## (001)-oriented rutile VO2 surface, slab thickness = 5.4 Å
DFT-LDA results
mean nearest-neighbour distance: 1.779 Å
slab thickness between the outermost nuclei: 4.269 Å
separation of the closest pair of atoms: 1.742 Å

## MoW3Te8, 2D sheet
DFT (PBE) results
mean nearest-neighbour distance: 2.751 Å
geometric thickness (center to center of the outermost atoms): 4.176 Å
lattice constant a: 6.969 Å
lattice constant b: 12.64 Å
average bond length from Mo to its 8 closest atoms: 2.797 Å
average bond length from W to its 8 closest atoms: 2.797 Å

## HfZrN (space group Cmmm), (010) surface, 3.8 Å film
DFT (PBE) results
mean nearest-neighbour distance: 2.200 Å
slab thickness between the outermost nuclei: 2.871 Å
separation of the closest pair of atoms: 2.179 Å

## (110)-oriented HfNbC2 surface (space group P4/mmm), slab thickness = 4.6 Å
DFT (PBE) results
mean nearest-neighbour distance: 2.198 Å
slab thickness between the outermost nuclei: 2.289 Å
separation of the closest pair of atoms: 2.142 Å

## (100)-oriented beta-GaAlO3 surface, slab thickness = 5.8 Å
DFT (PBEsol) results
mean nearest-neighbour distance: 1.839 Å
slab thickness between the outermost nuclei: 4.030 Å
separation of the closest pair of atoms: 1.821 Å

## (10-10)-oriented 2H-Ag surface, slab thickness = 9.9 Å
DFT (PBEsol) results
mean nearest-neighbour distance: 2.817 Å
slab thickness between the outermost nuclei: 8.070 Å
separation of the closest pair of atoms: 2.794 Å

## TaNbSe3 (space group P21/m), (010) surface, 3.4 Å film
DFT (PBE) results
mean nearest-neighbour distance: 2.525 Å
slab thickness between the outermost nuclei: 3.375 Å
separation of the closest pair of atoms: 2.495 Å

## (110)-oriented NaCl-type SnSe surface, slab thickness = 10.5 Å
DFT (PBEsol) results
mean nearest-neighbour distance: 2.858 Å
slab thickness between the outermost nuclei: 8.153 Å
separation of the closest pair of atoms: 2.826 Å

## (11-20)-oriented CuInO2 surface (space group P3m1), slab thickness = 6.9 Å
DFT (PBEsol) results
mean nearest-neighbour distance: 1.963 Å
slab thickness between the outermost nuclei: 5.446 Å
separation of the closest pair of atoms: 1.836 Å

## (001)-oriented beta-Co surface, slab thickness = 19.1 Å
DFT (PBEsol) results
mean nearest-neighbour distance: 2.431 Å
slab thickness between the outermost nuclei: 17.20 Å
separation of the closest pair of atoms: 2.403 Å

## (010)-oriented Ge2BiSbTe5 surface (space group Cm), slab thickness = 6.1 Å
r2SCAN meta-GGA results
mean nearest-neighbour distance: 2.771 Å
slab thickness between the outermost nuclei: 3.488 Å
separation of the closest pair of atoms: 2.696 Å

## chalcopyrite MgSnAs2 (space group I-42d), (110) surface, 6.5 Å film
DFT (PBE) results
mean nearest-neighbour distance: 2.612 Å
slab thickness between the outermost nuclei: 4.980 Å
separation of the closest pair of atoms: 2.530 Å